Calculated properties

[LDA] AlInS₂Se (space group Cmc2₁): me* = 0.23 m_0
[PBEsol] F₆TiZn (space group R-3) (remark: doubtful): me* = 5.64 m_0
[PBEsol] Cd₄OS₃ (space group Pmn2₁), +3% uniaxial strain along [100], other dimensions held: me* = 0.09 m_0
[HLE16] PbZrSi2O7 (space group C2), on the lattice of CaZrSi2O7 (remark: doubtful): me* = 5.21 m_0
[r2SCAN] In₄P₄TeZn (space group R3m): me* = 0.08 m_0
[r2SCAN+rVV10] AcBa₂Br₂LaO₄ (space group Amm2): me* = 0.49 m_0
[PBEsol] Cd₃MgTe₄ (space group I-42m), +1.5% biaxial strain in the (110) plane, other dimensions held: me* = 0.09 m_0
[MS-B86bl] Ag₂BaSe₃SnTe (space group P1): me* = 0.50 m_0